## amorphous InGaZnO4, In atom (bonded to 6 O; 3.22 Å from the defect) at interstitial H (charge -1; as a hydroxyl; nearest metals Ga at 2.4 Å, Ga at 2.4 Å, Zn at 2.6 Å, Zn at 3.1 Å and Zn at 3.1 Å)
HSE06 on r2SCAN geometries results
remark: such values missed their lab check, which had only other elements; a learned potential made the glass; metals trap two of the electrons, and in HSE06 such forms are almost never as stable as charge +1; includes a lasting rearrangement of the glass; the sign means little, as η is near 1
indium-115 quadrupolar coupling C_Q: 169 MHz